Task: estimate the DFT (r2SCAN) result for an In atom (bonded to 6 O; 2.81 Å from the defect) at interstitial H (charge -1; as H on metal; nearest metals In at 1.8 Å, In at 1.9 Å, In at 2.8 Å, Ga at 3.1 Å and In at 3.5 Å) in amorphous multicomponent oxide with In, Ga and Zn cations in a mole ratio of 5:1:6 (remark: such values missed their lab check, which had only other elements; a learned potential made the glass; usually not the lowest form at this charge; includes a lasting rearrangement of the glass).
Answer: quadrupole coupling C_Q of ¹¹⁵In -112 MHz and field-gradient asymmetry η 0.23

Q: What does HSE06 on r2SCAN geometries give for an In atom (bonded to 6 O; 3.70 Å from the defect) at interstitial H (charge -1; as H on metal; nearest metals In at 1.8 Å, In at 2.1 Å, In at 2.8 Å, In at 3.1 Å and In at 3.2 Å) in amorphous In-Zn-O with In:Zn = 5:1 (remark: such values missed their lab check, which had only other elements; a learned potential made the glass; usually not the lowest form at this charge; the sign means little, as η is near 1)?
A: The quadrupole coupling C_Q of ¹¹⁵In is -211 MHz.

Q: What does DFT (r2SCAN) give for an In atom (bonded to 5 O; 3.67 Å from the defect) at an O vacancy holding two H (charge 0; as two H on metals; the missing O was bonded to 3 In and 1 Zn; nearest metals In at 1.7 Å, Zn at 2.3 Å, In at 2.4 Å, In at 2.7 Å and In at 3.6 Å) in amorphous In-Zn-O with In:Zn = 1:3 (remark: such values missed their lab check, which had only other elements; a learned potential made the glass)?
A: The quadrupole coupling C_Q of ¹¹⁵In is 259 MHz and the field-gradient asymmetry η is 0.71.

Task: estimate the LAK on r2SCAN geometries result for an In atom (bonded to 5 O; to 6 O without the defect; 2.54 Å from the defect) at interstitial H (charge -1; as a hydroxyl; nearest metals Ga at 2.3 Å, In at 2.5 Å, In at 2.5 Å, In at 2.8 Å and Ga at 3.1 Å) in amorphous In-Ga-O with In:Ga = 1:2 (remark: such values missed their lab check, which had only other elements; a learned potential made the glass; metals trap two of the electrons, and in HSE06 such forms are almost never as stable as charge +1; includes a lasting rearrangement of the glass).
Answer: quadrupole coupling C_Q of ¹¹⁵In 217 MHz